compound  symmetry  method  result  lab value
Co3Ge (cobalt germanide)  No. 63  r2SCAN meta-GGA  theoretical density 9.17 g/cm3; formation energy with respect to competing phases 60 meV per atom; cohesion energy 4.51 eV per atom; density of states at the Fermi level 0.55 per eV per atom  -
Ti12GeW2O32  No. 69  r2SCAN+rVV10  theoretical density 5.09 g/cm3; formation energy with respect to competing phases 23 meV per atom; cohesion energy 6.72 eV per atom  -
Zr36Ni11PbN12 (zirconium nickel lead nitride)  No. 25  r2SCAN meta-GGA  theoretical density 7.27 g/cm3; formation energy with respect to competing phases 17 meV per atom; cohesion energy 6.30 eV per atom; density of states at the Fermi level 0.54 per eV per atom  -
copper aluminium disulphide  No. 156  r2SCAN+rVV10  theoretical density 3.94 g/cm3; formation energy with respect to competing phases 124 meV per atom; cohesion energy 4.35 eV per atom  CuAlS2 (chalcopyrite, I-42d): density = 3.47 g/cm³
PtGa intermetallic  No. 198  r2SCAN meta-GGA  theoretical density 14.78 g/cm3; formation energy with respect to competing phases 32 meV per atom; cohesion energy 4.94 eV per atom; density of states at the Fermi level 0.21 per eV per atom  -
Hf2CN  R-3m  HSE06 hybrid DFT  theoretical density 13.20 g/cm3; formation energy with respect to competing phases 10 meV per atom  -
NbRuB  Pmma  r2SCAN meta-GGA  theoretical density 9.32 g/cm3; formation energy with respect to competing phases 9 meV per atom; cohesion energy 6.93 eV per atom; density of states at the Fermi level 0.52 per eV per atom  -
MgIn30MoO32 (magnesium indium molybdenum oxide)  No. 99  r2SCAN meta-GGA  theoretical density 5.82 g/cm3; cohesion energy 4.20 eV per atom; density of states at the Fermi level 0.018 per eV per atom  -